First-principles data

TiTaRu2 (Pmma, No. 51) by PBE → heat of formation -0.53 eV/atom
MgZnGa3AlO8 (R3m, No. 160) by BLYP (remark: doubtful: it includes the strain energy of another functional's geometry) → heat of formation -2.29 eV/atom
W2Mo2GeSi7 (Pm, No. 6) by PBE → near-Fermi-level density of states (DOS, window half-width ≈ 0.4 eV) 0.135 states/eV per atom
HgZnSeTe (R3m, No. 160) by PBE (remark: doubtful) → near-Fermi-level density of states (DOS, window half-width ≈ 0.2 eV) 0.019 states/eV per atom
SnGeSe4 (C2/m), sheet, 2 layers by LDA → valence band maximum below the vacuum level 5.73 eV
ZB InAs, neutral In vacancy (V_In), 32-atom supercell, In-rich conditions by PET-OMat-S (machine-learned potential) → defect formation enthalpy ΔH_f 3.13 eV
Si5CGe4 (R3m, No. 160) by PBEsol → near-Fermi-level density of states (DOS, window half-width ≈ 0.2 eV) 0.086 states/eV per atom
Sc2Ta2GaAs (F222), neutral As vacancy, 36-atom cell, from the pure elements by SevenNet-l3i5 (machine-learned potential) → defect formation enthalpy ΔH_f 3.44 eV